Calculated properties

DFT-r2SCAN run on Ti9NbZn2 in P4/mmm finished: Ti 3d electron count per atom (filled states) = 3.0, centroid of the occupied Ti 3d PDOS (E_F = 0) = -1.27 eV, Nb 4d electron count per atom (filled states) = 4.5, centroid of the occupied Nb 4d PDOS (E_F = 0) = -1.81 eV, Zn 3d electron count per atom (filled states) = 9.9, centroid of the occupied Zn 3d PDOS (E_F = 0) = -7.02 eV